Calculated properties

Task: estimate the HSE06 hybrid DFT result for tetragonal CaCl4Cu [I4/mcm].
Answer: ΔHf -1.56 eV per atom

Q: What does GGA-PBEsol give for hexagonal Sb2VZr6 [P-62m]?
A: The ΔHf is -0.48 eV per atom.

Q: What does GGA-PBEsol give for monoclinic Lu4SnTe4 [C2/m]?
A: The ΔHf is -1.14 eV per atom.

Task: estimate the GGA-PBEsol result for monoclinic HgS2Te3Zn4 [Cm].
Answer: ΔHf -0.45 eV per atom